Simulation summary

tetragonal BaPdGe3 (space group I4mm) by r2SCAN -> total magnetic moment per atom 0.00 μB/atom
monoclinic ZnIBr2Cl (space group C2/c) by r2SCAN+rVV10 -> formation energy per atom -0.72 eV per atom
rhombohedral Zr4TlC3 (space group R-3m) by PBEsol -> line resistivity at 8 nm linewidth and 300 K (square cross-section) 36.1 μΩ·cm
orthorhombic LaRhH3 (space group Cmcm) by r2SCAN -> V/N 11.7 A^3/atom
GeI2 (space group R-3m) by DD-r2SCANH with spin-orbit coupling -> DD-r2SCANH minimum direct gap minus fundamental gap 0.03 eV
KOCN (space group R-3m) by HSE06 -> computed direct band gap 5.69 eV
hexagonal CaAu2Al (space group P6_3/mmc) by r2SCAN+rVV10 -> V/N 20.4 A^3/atom
rhombohedral Ac3Ir (space group R-3m) by r2SCAN -> computed bandgap 0.00 eV